TASK run on H interstitial near the amorphous Hf₀.₅Zr₀.₅O₂/amorphous SiO₂ interface, site in a-Hf₀.₅Zr₀.₅O₂ at 0.1 Å from interface no. 1, bound to 1 O in the +1 state and to 1 Hf in the -1 state (remark: one site in one model; a metastable level in HSE06; its depth differs with its charge; the same calculation in HSE06 missed its lab check) finished: (+1/0) charge transition level above the VBM of amorphous Hf₀.₅Zr₀.₅O₂ = 4.92 eV